According to HSE06, rhombohedral BiGeTe2 (space group R-3m) has a volume per atom of 29.2 Å^3/atom.
At the HISS+SOC level, monoclinic InCdAgS3 (space group Cm) (remark: doubtful) shows a hole effective mass m_h* harmonically averaged over directions of 0.521 m_0.
According to mBJ, H4PbNCl3 (space group R3) has a CBM effective mass of 0.64 m_0.
At the HSE06 level, Ru2Al3 (space group I4/mmm) (+1% uniaxial strain along [100]) shows an average DOS within approximately ±0.2 eV of the Fermi level of 0.183 states/eV per atom, an elastic strain energy of 1.263 meV atom⁻¹ and an applied uniaxial stress (σ > 0 for tension) of 3.001 GPa.
At the M06-SX level, rhombohedral Sc4Pb3O9 (space group R-3) (on the lattice of Ba3Sc4O9) shows a computed E_g of 3.60 eV.
According to GGA-PBEsol, orthorhombic Hf2BiNaO6 (space group Imm2) has a computed smallest valence-to-conduction band gap at the same k-point of 3.294 eV.
At the DD-RSH-CAM level, AgGaC4N4 (space group P-43m) shows a computed smallest valence-to-conduction band gap at the same k-point of 9.185 eV.
According to GGA-PBEsol, tetragonal AlInZrHf (space group P4mm) has a direction-averaged ρλ of 10.93 10⁻¹⁶ Ω m², a bulk resistivity × MFP, basal plane of 8.369 10⁻¹⁶ Ω m², a ρλ along the c-axis of 28.14 10⁻¹⁶ Ω m², a Poisson's ratio from the Hill-averaged bulk and shear moduli of 0.277, a longitudinal sound speed in the polycrystalline material of 4.637 km/s and a transverse elastic wave velocity in the polycrystal of 2.577 km/s.
At the PBEsol+DMFT level, monoclinic NiTa5 (space group C2/m) shows a largest long-lived d-shell local moment in the paramagnetic state of 0.105 μB, a largest instantaneous d-shell moment m_inst of 1.079 μB and a quasiparticle mass enhancement factor m*/m_b of 1.069.
According to AM05+U, monoclinic VTaCaO6 (space group Cm) has a hole effective mass m_h* harmonically averaged over directions of 5.259 m_0.
According to mBEEF, Ga2AlSb2As (space group Imm2) has a volume per atom of 26.9 Å^3/atom.
At the PET-MAD-S 1.6 (machine-learned potential) level, trigonal Ag2PdI6 (space group P-31m) shows a single-crystal elastic constant C44 of 3.55 GPa, a Poisson's ratio from the Hill-averaged bulk and shear moduli of 0.424, a longitudinal sound speed in the polycrystalline material of 2.758 km/s, a transverse elastic wave velocity in the polycrystal of 1.000 km/s and a θ_D from elastic constants of 106.6 K.
According to OFR2, rhombohedral Pb2RuCaO6 (space group R-3) has an average DOS within approximately ±0.2 eV of the Fermi level of 0.289 states/eV per atom, a spin polarization P close to the Fermi level of 40.22 % and a largest single-site spin moment (m_max) of 1.264 μB.
According to HSE12s, cubic TaHf3CN3 (space group Pm-3m) (on the lattice of Hf3ZrCN3) has an average DOS within approximately ±0.2 eV of the Fermi level of 0.273 states/eV per atom.
At the PET-OMAD-S (machine-learned potential) level, rhombohedral ScCsSe2 (space group R-3m) shows a bulk elastic modulus of 42 GPa.
According to GGA-PBEsol, triclinic YLaO4 (space group P1) (+1.5% biaxial strain in the (010) plane) (remark: without LO-TO splitting) has a maximum zone-center phonon frequency (no LO-TO splitting) of 849 cm^-1.